First-principles data

compound & space group & system & experimental value & functional & computed band gap [eV] \\
\hline
V$_{3}$MoRu$_{12}$ & Imm2, #44 & - & - & PBEsol & 0.00 \\
Ag$_{7}$Cu$_{2}$ (100) surface & P-1, #2 & slab thickness = 14.4 Å & - & r2SCAN & 0.00 \\
Co$_{4}$ZnGa$_{3}$ (11-20) surface & R-3m, #166 & slab thickness = 4.0 Å & - & HSE06 & 0.00 \\
ordered Mg$_{0.5}$Zn$_{0.5}$Ag (110) surface & Fm-3m, #225 & slab thickness = 11.3 Å & - & HSE06 & 0.00 \\
LiNbO3-type MgTiO3 & R3c & - & MgTiO3 (geikielite, R-3): band gap = 3.7 eV & AM05 & 3.49 \\
Mg$_{2}$Pd$_{4}$AuBi (11-20) surface & R-3m, #166 & slab thickness = 11.3 Å & - & r2SCAN+SOC & 0.00 \\
C15 NbCr$_{2}$ & Fd-3m, #227 & - & - & HSE12s & 0.00 \\
ScPdAu$_{4}$ (010) surface & C2/m, #12 & slab thickness = 12.9 Å & - & HSE12s & 0.00 \\
Y$_{2}$InN (110) surface & Cmcm, #63 & slab thickness = 10.3 Å & - & HISS & 0.00 \\
Ti$_{5}$Ru$_{4}$Al & P4/mmm, #123 & - & - & HISS & 0.00 \\
Cs$_{2}$Ca$_{2}$H$_{2}$Cl$_{3}$F & Fmmm, #69 & - & - & HSE06 & 4.62 \\
VPdS$_{2}$ (11-20) surface & P-6m2, #187 & slab thickness = 6.1 Å & - & HSEsol & 0.00 \\